Within r2SCAN+rVV10, F adsorbed on clean Si(111)-2×2 (adatom and rest-atom structure), 7.8 atoms/nm² (1.53 nm² cell) (remark: a rebuilt layer, which a real surface needn't reach; this method missed its lab check on level shifts) is found to have a change in vacuum level on surface modification, aligned to the potential in the slab interior of 1.18 eV. H-passivated Ge(110) slab, one H per top Ge atom, with 1.5 H per square nanometre adsorbed on it (1.36 nm² cell) was studied in HSE06//r2SCAN+rVV10 (remark: a rebuilt layer, which a real surface needn't reach; r2SCAN+rVV10 missed its lab check on level shifts), where its change in vacuum level on surface modification, aligned to the potential in the slab interior equals 0.05 eV. a reconstructed, initially clean β-Si3N4(0001) surface with 4.0 adsorbed Cl atoms per nm² (1.50 nm² cell) was studied in HSE06//r2SCAN+rVV10 (remark: a rebuilt layer, which a real surface needn't reach), where its change in vacuum level on surface modification, aligned to the potential in the slab interior equals 0.15 eV. initially bare tetragonal SrTiO3(001), SrO-ended, after adsorbing 5.0 HBr per nm² (1.21 nm² cell) was studied in HSE06//r2SCAN+rVV10 (remark: a rebuilt layer, which a real surface needn't reach), where its change in vacuum level on surface modification, aligned to the potential in the slab interior equals 2.95 eV. Within r2SCAN+rVV10, InP(110) + 4.1 O/nm² (adsorbed on the bare surface) (1.47 nm² cell) (remark: a rebuilt layer, which a real surface needn't reach; this method missed its lab check on level shifts) is found to have a change in vacuum level on surface modification, aligned to the potential in the slab interior of -0.01 eV. Within r2SCAN+rVV10, GaN(10-10) with one NH2 on each top Ga and one H on each top N, after adsorption of 6.1 HF per nm² (0.99 nm² cell) is found to have a change in vacuum level on surface modification, aligned to the potential in the slab interior of 0.26 eV. initially bare α-quartz SiO2(0001), closed by siloxane bridges, after replacing 0.7 O per nm² by S (1.44 nm² cell) was studied in rev-vdW-DF2//r2SCAN+rVV10, where its change in vacuum level on surface modification, aligned to the potential in the slab interior equals -0.03 eV. a rearranged form of amorphous Al2O3 with OH, after adsorbing 3.6 HF per nm² (1.11 nm² cell) was studied in r2SCAN+rVV10 (remark: a rebuilt layer, which a real surface needn't reach; one patch of a glass that a learned potential made), where its change in vacuum level on surface modification, aligned to the potential in the slab interior equals 0.85 eV.